Computed values

We ran HSE06 on the Ti_In defect in B2 InPd (1-in-16 replacement) and found that its average DOS within approximately ±0.4 eV of the Fermi level is 0.353 states/eV per atom.

When Sc4GeAsTe2 in P2/m, #10 is calculated with LDA, the average DOS within approximately ±0.4 eV of the Fermi level is 0.364 states/eV per atom.

When the Au_Zn defect in NiZnLaGe2 in I-4m2, #119 (1-in-5 replacement) is calculated with PBEsol, the average DOS within approximately ±0.4 eV of the Fermi level is 0.383 states/eV per atom.

When AgCdY10 in I4/mmm, #139 is calculated with LDA, the average DOS within approximately ±0.4 eV of the Fermi level is 1.308 states/eV per atom and the ΔH_mix relative to Y5Ag (P4/mmm) and Y5Cd (P4/mmm) is 2.070 meV atom⁻¹.

When the neutral v_Si defect (5-fold site) in ZnCu4Sr2Si3 in P-4m2, #115 (simulation box of 30 atoms) is calculated with r2SCAN, the average DOS within approximately ±0.4 eV of the Fermi level is 0.385 states/eV per atom.

When the I_Te defect in Nb5Te4 in I4/m, #87 (1-in-12 replacement) is calculated with optB86b-vdW (remark: doubtful: the average over energy may be far from the value at the Fermi level itself, and can even change the other way), the average DOS within approximately ±0.4 eV of the Fermi level is 0.500 states/eV per atom.

We ran HSE06 on the neutral v_Si defect in CuBaSi in P213, #198 (simulation box of 24 atoms) and found that its average DOS within approximately ±0.4 eV of the Fermi level is 0.422 states/eV per atom.

We ran SCAN+rVV10 on Pd2PtZr in P4/mmm, #123 (remark: doubtful: the average over energy may be far from the value at the Fermi level itself, and can even change the other way) and found that its average DOS within approximately ±0.4 eV of the Fermi level is 0.395 states/eV per atom.

We ran HSE12s on the neutral v_Hf defect in a sheet of NbZrHfS6 (simulation box of 36 atoms) and found that its average DOS within approximately ±0.4 eV of the Fermi level is 0.002 states/eV per atom.

We ran SG4 on the neutral v_As defect in ThAsS in P4/nmm, #129 (simulation box of 24 atoms) (remark: doubtful) and found that its average DOS within approximately ±0.4 eV of the Fermi level is 0.413 states/eV per atom.

When TaVO4 in P21/c, #14 is calculated with OFR2, the average DOS within approximately ±0.4 eV of the Fermi level is 0.232 states/eV per atom, the electron spin polarization in an energy window around E_F is 98.57 % and the highest spin moment of any atom is 1.808 μB.

We ran HSE06 on the As_Sn defect in SnGaIrCa in Cmc21, #36 (1-in-8 replacement) and found that its average DOS within approximately ±0.4 eV of the Fermi level is 0.349 states/eV per atom.

We ran PBEsol on Rh2SrP2 in I4/mmm, #139 and found that its average DOS within approximately ±0.4 eV of the Fermi level is 0.641 states/eV per atom.

When the neutral Ni_i defect in NiTi4Zr3Si8 in Pm, #6 (simulation box of 32 atoms) is calculated with HSE06 (remark: doubtful: the average over energy may be far from the value at the Fermi level itself, and can even change the other way), the average DOS within approximately ±0.4 eV of the Fermi level is 0.319 states/eV per atom.

When the Sn_Te defect (next to 1 Ti and 2 Zr) in TiZrTe4 in P2/m, #10 (1-in-16 replacement) is calculated with r2SCAN+D3(BJ), the average DOS within approximately ±0.4 eV of the Fermi level is 0.507 states/eV per atom.

When GaAl2CuNiIr in I4mm, #107 is calculated with PBEsol, the average DOS within approximately ±0.4 eV of the Fermi level is 0.296 states/eV per atom and the ΔH_mix relative to IrNiCuAl3 (P4mm) and IrNiCuGa3 (P4mm) is 20.80 meV atom⁻¹.